La2CuGa7 (space group P4mm, no. 99) by r²SCAN -> average Bader volume of La 22.9 Å3, average Bader volume of Cu 16.6 Å3, average Bader volume of Ga 19.2 Å3
CuRhVS4 (space group Imma, no. 74) by r²SCAN -> average Bader volume of Cu 13.3 Å3, average Bader volume of Rh 13.9 Å3, average Bader volume of V 9.2 Å3, average Bader volume of S 20.4 Å3
Y6SiAs2S3 (space group C2/m) by r²SCAN -> average Bader volume of Y 15.6 Å3, average Bader volume of Si 32.8 Å3, average Bader volume of As 32.3 Å3, average Bader volume of S 28.9 Å3
Co2Sn3S3 (space group R-3) by r²SCAN -> average Bader volume of Co 12.1 Å3, average Bader volume of Sn 20.6 Å3, average Bader volume of S 21.3 Å3
TlCaZnBr5 (space group C2/c, no. 15) by r2SCAN+rVV10 -> average Bader volume of Tl 33.5 Å3, average Bader volume of Ca 13.8 Å3, average Bader volume of Zn 13.8 Å3, average Bader volume of Br 40.1 Å3
CaFe5O7 (space group Cmcm) by r2SCAN+U -> average Bader volume of Ca 11.0 Å3, average Bader volume of Fe 8.7 Å3, average Bader volume of O 12.1 Å3
CaLaPdSn2 (space group C2/m, no. 12) by r²SCAN -> average Bader volume of Ca 15.9 Å3, average Bader volume of La 24.1 Å3, average Bader volume of Pd 26.0 Å3, average Bader volume of Sn 34.2 Å3
Li6US6 (space group R-3m, no. 166) by r²SCAN -> average Bader volume of Li 3.8 Å3, average Bader volume of U 17.3 Å3, average Bader volume of S 37.3 Å3
YbIn2Se4 (space group Cccm, no. 66) by r2SCAN+rVV10 -> average Bader volume of Yb 17.9 Å3, average Bader volume of In 19.0 Å3, average Bader volume of Se 32.4 Å3
La3Zn2Ga4 (space group C2/m, no. 12) by r²SCAN -> average Bader volume of La 24.1 Å3, average Bader volume of Zn 20.8 Å3, average Bader volume of Ga 25.1 Å3
Sc2Mg2AuHgZn2 (space group P-4m2, no. 115) by r²SCAN -> average Bader volume of Sc 11.7 Å3, average Bader volume of Mg 6.1 Å3, average Bader volume of Au 32.6 Å3, average Bader volume of Hg 32.5 Å3, average Bader volume of Zn 23.3 Å3
NaLiPb2Cl6 (space group R3) by r2SCAN+rVV10 -> average Bader volume of Na 8.6 Å3, average Bader volume of Li 3.7 Å3, average Bader volume of Pb 25.6 Å3, average Bader volume of Cl 32.2 Å3
Mg3ZrCo8 (space group R3m, no. 160) by r²SCAN -> average Bader volume of Mg 5.6 Å3, average Bader volume of Zr 14.3 Å3, average Bader volume of Co 16.3 Å3
BiMnPaO6 (space group P312) by r2SCAN+U -> average Bader volume of Bi 17.1 Å3, average Bader volume of Mn 6.9 Å3, average Bader volume of Pa 16.3 Å3, average Bader volume of O 13.2 Å3
CaSO4 (space group I4_1/amd, no. 141) by r²SCAN -> average Bader volume of Ca 11.4 Å3, average Bader volume of S 3.3 Å3, average Bader volume of O 14.9 Å3
CuPdOSe (space group P4/nmm, no. 129) by r²SCAN -> average Bader volume of Cu 12.7 Å3, average Bader volume of Pd 16.2 Å3, average Bader volume of O 15.1 Å3, average Bader volume of Se 17.5 Å3
MgPt2Si2 (space group C2/m, no. 12) by r²SCAN -> average Bader volume of Mg 6.4 Å3, average Bader volume of Pt 24.6 Å3, average Bader volume of Si 13.4 Å3
ordered Ba0.25Ca0.75Mg2 (space group R3m, no. 160) by r²SCAN -> average Bader volume of Ba 32.9 Å3, average Bader volume of Ca 18.7 Å3, average Bader volume of Mg 33.5 Å3
Rb2ZrSi2O7 (space group P21/m) by r²SCAN -> average Bader volume of Rb 24.0 Å3, average Bader volume of Zr 10.1 Å3, average Bader volume of Si 2.8 Å3, average Bader volume of O 16.1 Å3
C12H12N4S2 (space group P2_1/c, no. 14) by r2SCAN+rVV10 -> average Bader volume of C 9.7 Å3, average Bader volume of H 6.2 Å3, average Bader volume of N 15.7 Å3, average Bader volume of S 25.7 Å3
Nb2VRu9 (space group P4/mmm, no. 123) by r²SCAN -> average Bader volume of Nb 11.9 Å3, average Bader volume of V 9.1 Å3, average Bader volume of Ru 15.2 Å3
Sr5Rh (space group Pmma, no. 51) by r²SCAN -> average Bader volume of Sr 40.7 Å3, average Bader volume of Rh 55.5 Å3
C26H20N2O2S4 (space group P-1) by r2SCAN+rVV10 -> average Bader volume of C 9.6 Å3, average Bader volume of H 6.8 Å3, average Bader volume of O 18.8 Å3, average Bader volume of N 10.5 Å3, average Bader volume of S 27.6 Å3
Rb2NaInP2 (space group Ibam) by r2SCAN+rVV10 -> average Bader volume of Rb 30.4 Å3, average Bader volume of Na 9.8 Å3, average Bader volume of In 20.6 Å3, average Bader volume of P 40.3 Å3